Calculated properties

According to LDA, Li2TaNbO6 (space group R3, rhombohedral) (remark: doubtful: it includes the strain energy of another functional's geometry) has an energy of mixing ΔE_mix (reference states: LiTaO3 and LiNbO3, both in space group R3c) of 2.045 meV/atom.